We ran r2SCAN on LiGe2N3 (Cmc21) and found that its volume is 11 Å³/atom.